We ran optPBE-vdW on cubic MnFeAl2 (110) (Fm-3m) (6.1 Å film) and found that its magnetization M is 1.06 μB per atom.
When O substituting for C (site 1 of 3) in Hf5TiC3N3 (P3m1) (1 in 9) is calculated with SevenNet-l3i5 (machine-learned potential), the substitution energy is -3.16 eV.
When the (010) surface of Cd2OS (Cm) (3.9 Å film) is calculated with MACE-MPA-0 (machine-learned potential), the surface energy γ is 0.30 J/m2.
We ran PBEsol on a neutral Sr vacancy in rhombohedral Na2SrSnI6 (R3) (40-atom cell, from the pure elements) and found that its defect formation enthalpy ΔHf is 5.91 eV.
When substitutional Sb on the Se site (6-fold site) in triclinic Cs2Se2O5 (P1) (1 in 6) is calculated with r²SCAN50, the calculated HOMO-LUMO energy gap ΔEHL is 5.190 eV, the net spin magnetic moment per cell is 1 Bohr magnetons and the max. atomic spin moment ms is 0.370 Bohr magnetons.
When tetragonal NiAu2 (110) (I4/mmm) (4.0 Å film) is calculated with LDA, the electronic density of states near the Fermi level (within about 0.2 eV) is 1.542 states/eV per atom, the spin polarization near the Fermi level is -68.78 % and the max. atomic spin moment ms is 0.445 Bohr magnetons.
We ran HISS on monoclinic Mg2AgInSe4 (010) (Cm) (10.6 Å film) and found that its E_vac − E_CBM is 4.04 eV.
When rhombohedral Mg4Au3In (10-10) (R-3m) (5.4 Å film) is calculated with HSE06, the calculated energy band gap is 0.00 eV.